First-principles data

monoclinic hafnium oxide, substitutional carbon impurity at the oxygen site neighboring an interstitial hydrogen atom, on the O site with 3 Hf neighbours at a mean 2.08 Å, net spin 0 μB at charge +3 and 1 μB at charge +2, in a metastable form at charge +2 | r2SCAN (remark: it has rearranged away from the named sites; one charge is never the lowest (negative U); the host also self-traps holes; such values missed their lab check) | emission FWHM at 0 K for hole capture in charge state +2 0.51 eV